According to r²SCAN+rVV10, the band of the rock of CH3 bonded to C (mixed with the C-C stretch of CH3 bonded to C; the 4th highest in wavenumber of 5 such; 2 modes per cell) at the reacting site after the step O-HfCl3* + tBuOH → O-HfCl2(OtBu)* + HCl (earlier: HfCl4 binds at O-H and loses Cl as HCl) on hydroxylated α-cristobalite SiO₂(101) (single silanols, 4.9 OH/nm²) (1.6 nm² cell) (remark: such values missed their lab check in r2SCAN+rVV10; the product may have lower forms) has a harmonic vibrational frequency (intensity-weighted average) of 919 cm-1 and a harmonic vibrational frequency upon H-to-D isotopic substitution of 740 cm-1.